ωB97M-V//r²SCAN+rVV10 predicts that the reaction La* + 3 Cl* + 2 pyridine(g) → La vacancy + LaCl3(py)2(g) (py = pyridine) at a top La atom (originally bonded to 8 Cl) on (101̄0) surface of LaCl₃ (1.96 nm² cell) (remark: not checked against measurements) has an overall reaction energy per atom removed of 2.87 eV.
DFT-PBEsol gives interstitial H in wurtzite AlN (space group P63mc) (in the lowest form on its migration path) (remark: a rival form or path lies close; not checked against measurements) a relaxation volume (charge +1, Fermi level at the valence band top) of 5.6 Å³ and a relaxation volume (charge +1, Fermi level at the conduction band bottom) of 12.2 Å³.
rev-vdW-DF2 gives the bond scission of adsorbed CH₂C(O)CHC(C)O that gives CH₂C(O)CHCC* and O* on ruthenium (101̄1) (remark: not checked against measurements) a reaction energy (each species adsorbed separately) of -0.74 eV.
DFT-HSE06 predicts that polar orthorhombic (Pca21) Hf0.5Zr0.5O2 with Dy on 12.5% of the cation sites and compensating vacancies on 3.12% of the O sites (stress-free, one quasi-random Hf14Zr14Dy4O62 cell, single domain, axis 1 the long one and 3 along the polarization as counted from fluorite) (remark: not checked against measurements; functionals disagree widely) has a piezoelectric constant d33 of -0.4 pm/V and a piezoelectric constant d33,f of a clamped film (along c) of -1.09 pm/V.
r²SCAN+rVV10 gives the etch step (*Si)2Si(OH)2 + H2O(g) → (*Si)Si(OH)3 + *SiH (H2O breaking the Si-Si back bond; once the site has reacted with 1 H2O) on hydrogen-terminated silicon (111) with one Si-H bond per top-layer atom (1.15 nm² cell) a zero-point correction to the activation barrier (from the adsorbed state) of -0.05 eV, a zero-point correction to the transition-state energy (relative to the separated reactants) of 0.05 eV, a zero-point correction to the adsorption energy before reaction of 0.1 eV and a zero-point correction to the reaction energy (from the separated reactants to the product) of 0.01 eV.
HSE06 on r²SCAN+rVV10 geometries gives polar orthorhombic (Pca21) ZrO₂ with Ge on 6.25% of the cation sites (clamped to the polar phase's (111) plane at -1% biaxial strain, in its own lowest orientation, one quasi-random Zr30Ge2O64 cell) (remark: not checked against measurements) a highest filled level relative to the polar Pca21 film's (aligned at the anions) of 0.00 eV and a lowest empty level relative to the polar Pca21 film's (aligned at the anions) of 0.00 eV.
B2GP-PLYP-D3(BJ)//ωB97X-D3(BJ) gives the gas-phase dissociative electron attachment e⁻ + WCpH2 → WCpH⁻ + H (remark: not checked against measurements; a ground state's spin is unsure) a thermochemical threshold energy at 0 K of 1.94 eV.
r²SCAN+rVV10//rev-vdW-DF2 gives SiH3CH3 adsorbed on Si-terminated PtSi(011) (axes b < a < c) (remark: the same calculation in rev-vdW-DF2 missed its lab check) an adsorption energy (negative if bound) of -0.33 eV and a formation energy (against CH4(g), SiH4(g) and H2(g)) of -0.07 eV.
r²SCAN+rVV10 predicts that the reaction O-H* + HfCpCl3 → O-HfCl3* + CpH (HfCpCl3 = trichloro(cyclopentadienyl)hafnium) on Cu₂O(100) with a bridging OH density of 5.6 nm⁻², as a model of the native oxide on Cu (1.43 nm² cell) (remark: not checked against measurements) has a reaction energy (from the separated reactants to the adsorbed products) of -1.13 eV, a reaction energy (from the separated reactants to the separated products) of -0.80 eV and a desorption energy of the gaseous product of 0.33 eV.
harmonic transition-state theory on optB88-vdW//rev-vdW-DF2 predicts that TaNBr₃* dissociation into TaBr₃* and N* on the N-terminated ε-TaN(101̄1) surface (remark: the same calculation in rev-vdW-DF2 missed its lab check on barriers; the saddle has no imaginary mode on a rigid slab; the barrier may be too low, as DFT didn't follow the whole path) has a log10 of the forward rate constant in s⁻¹ (200 °C) of -5.3, a log10 of the forward rate constant in s⁻¹ (300 °C) of -2.1, a log10 of the forward rate constant in s⁻¹ (400 °C) of 0.1 and a log10 of the backward rate constant in s⁻¹ (300 °C, per site at unit coverages) of 5.7.
HSE06 on r²SCAN geometries predicts that an O atom (bonded to 4 Zn; 3.39 Å from the defect) at interstitial H (charge +1; as a hydroxyl; nearest metals Zn at 2.4 Å, Zn at 2.6 Å, Zn at 2.6 Å, Zn at 2.6 Å and Zn at 2.7 Å) in non-crystalline Ga-Zn oxide of metal composition Ga:Zn = 1:5 (remark: such values missed their lab check; a learned potential made the glass) has a quadrupole coupling C_Q of ¹⁷O of 3.98 MHz.
rev-vdW-DF2 predicts that the reaction Ta(CH3)3Cl* → Ta(CH3)3* + Cl* on Al-terminated Al3Ta(110) has a Ta-Cl distance in the transition state (breaking bond) of 3.53 Å, a magnitude of the transition state's imaginary frequency (rigid slab) of 57 cm-1, a net Bader charge on the adsorbate in the transition state of -1.83 e and a zero-point correction to the forward barrier of -0.03 eV.